Computed values

At the PBEsol on r²SCAN geometries level, vacancy-assisted Rh migration in tantalum carbide (TaC) [Fm-3m, #225] (on Ta's site, paired with a vacancy of Ta) (remark: not checked against measurements) shows a solute–vacancy binding energy (positive = attractive) of 0.33 eV.
According to RPBE on r²SCAN geometries, vacancy-assisted Sn migration in trimolybdenum silicide (Mo3Si) [Pm-3n, #223] (on Mo's site, paired with a vacancy of Mo) (remark: not checked against measurements) has a solute–vacancy binding energy (positive = attractive) of 1.56 eV.
According to RPBE on r²SCAN geometries, vacancy-assisted Si migration in zirconium carbide (ZrC) [Fm-3m, #225] (on Zr's site, paired with a vacancy of Zr) (remark: not checked against measurements) has a solute–vacancy binding energy (positive = attractive) of 2.71 eV.
According to DFT-r2SCAN, Os migration by the vacancy mechanism in TiC [Fm-3m] (on Ti's site, paired with a vacancy of Ti) (remark: not checked against measurements) has a solute–vacancy binding energy (positive = attractive) of 0.55 eV.
According to optB86b-vdW on r²SCAN geometries, vacancy-assisted Cu migration in Mo3Al [Pm-3n, #223] (on Mo's site, paired with a vacancy of Mo) (remark: not checked against measurements) has a solute–vacancy binding energy (positive = attractive) of 0.75 eV.
At the optB86b-vdW on r²SCAN geometries level, vacancy-assisted Au migration in rhodium silicide (RhSi) [Pnma, #62] (on Rh's site, paired with a vacancy of Rh, axes b < a < c) (remark: not checked against measurements) shows a solute–vacancy binding energy (positive = attractive) of 0.32 eV.
According to optB86b-vdW on r²SCAN geometries, vacancy-assisted Ca migration in tantalum diboride (TaB2) [P6/mmm, #191] (on Ta's site, paired with a vacancy of Ta) (remark: not checked against measurements) has a solute–vacancy binding energy (positive = attractive) of 0.00 eV.
At the optB86b-vdW on r²SCAN geometries level, Fe migration by the vacancy mechanism in MoP [P-6m2] (on P's site, paired with a vacancy of P) (remark: not checked against measurements) shows a solute–vacancy binding energy (positive = attractive) of 0.01 eV.
At the PBEsol on r²SCAN geometries level, vacancy-assisted La migration in rhenium (Re) [P6_3/mmc, #194] (on Re's site, paired with a vacancy of Re) (remark: not checked against measurements; may not be converged with the cell's size) shows a solute–vacancy binding energy (positive = attractive) of 1.94 eV.
According to RPBE on r²SCAN geometries, vacancy-assisted Au migration in hafnium carbide (HfC) [Fm-3m, #225] (on Hf's site, paired with a vacancy of Hf) (remark: not checked against measurements) has a solute–vacancy binding energy (positive = attractive) of 3.03 eV.
At the RPBE on r²SCAN geometries level, vacancy-assisted Cr migration in titanium silicon carbide (Ti3SiC2) [P6_3/mmc, #194] (on Si's site, paired with a vacancy of Si) (remark: not checked against measurements) shows a solute–vacancy binding energy (positive = attractive) of -0.01 eV.
At the RPBE on r²SCAN geometries level, vacancy-assisted Fe migration in ScAl [Pm-3m, #221] (on Al's site, paired with a vacancy of Al) (remark: not checked against measurements) shows a solute–vacancy binding energy (positive = attractive) of 0.05 eV.
According to PBEsol on r²SCAN geometries, vacancy-assisted La migration in tungsten carbide (WC) [P-6m2, #187] (on W's site, paired with a vacancy of W) (remark: not checked against measurements; may not be converged with the cell's size) has a solute–vacancy binding energy (positive = attractive) of 2.56 eV.
According to optB86b-vdW on r²SCAN geometries, vacancy-assisted Sn migration in niobium disilicide (NbSi2) [P6_222, #180] (on Si's site, paired with a vacancy of Si) (remark: not checked against measurements) has a solute–vacancy binding energy (positive = attractive) of 0.40 eV.
At the DFT-r2SCAN level, vacancy-assisted Pt migration in palladium silicide (Pd2Si) [P-62m, #189] (on Pd's site, paired with a vacancy of Pd) (remark: not checked against measurements) shows a solute–vacancy binding energy (positive = attractive) of 0.10 eV.
At the RPBE on r²SCAN geometries level, Ga migration by the vacancy mechanism in TaSi2 [P6222] (on Si's site, paired with a vacancy of Si) (remark: not checked against measurements) shows a solute–vacancy binding energy (positive = attractive) of 0.01 eV.